crystal & space group & functional & Wulff-averaged surface energy from slabs optimized solely with a machine-learned force field [J/m2] & surface area contribution of the main facet family to the equilibrium morphology (slabs optimised with an ML potential alone) [%] & equilibrium morphology flatness (slabs optimized with a machine-learning force field alone) & elongation of the equilibrium crystal shape from slabs relaxed only with a machine-learning interatomic potential & ECS sphericity from surface slabs optimised with an ML potential alone \\
\hline
CaSiO2(OH)2 & Cc & PET-OMat, on slabs that it relaxed and DFT didn't & 0.55 & 28 & 1.66 & 1.03 & 0.88 \\
ZnMoN2 & P63/mmc & PET-OMat, on slabs that it relaxed and DFT didn't & 1.62 & 40 & 1.4 & 1 & 0.91 \\